Calculated properties

Task: estimate the r²SCAN molecular dynamics result for the recoil ejection of SiO3 from the surface of initially bare β-Si3N4(10-10), then modified (2 N replaced by 3 O: 3.0 per nm²) (kick along the outward normal to the group SiO3 as a whole with ligands that it shared with its neighbours, which has 1 Si-N and 3 O-Si bonds to the surface and whose Si lies 1.04 Å below the highest atom, 1.32 nm² cell at 0 K, one trajectory after a recoil of 27.13 eV).
Answer: largest force drawing SiO3 back toward the surface 12.0 eV/Å, Δz of SiO3 at F_max 0.700 angstrom, off-normal angle of the SiO3 trajectory as it gets clear of the surface 35 deg, in-plane COM kinetic energy of the outgoing SiO3 as it escapes the surface 1.87 eV, kinetic energy of SiO3 in its center-of-mass frame as it clears the surface 3.05 eV and kinetic energy in the slab upon escape of the SiO3 species 2.27 eV